Calculated properties

Crystal; Method; Remark; Barrier height from the separately adsorbed reactants [eV]
CH3C(C)C(CH)CH3* + O* -> CH3C(C)C(C)CH3* + OH* on Ru (10-11); optB88-vdW//rev-vdW-DF2; the same calculation in rev-vdW-DF2 missed its lab check; 1.42
the reaction CH2CH* + O* → C2H2* + OH* on Mo(110); optB88-vdW//rev-vdW-DF2; "the same calculation in rev-vdW-DF2 missed its lab check; a lower path, on which other bonds change too, may exist"; 1.39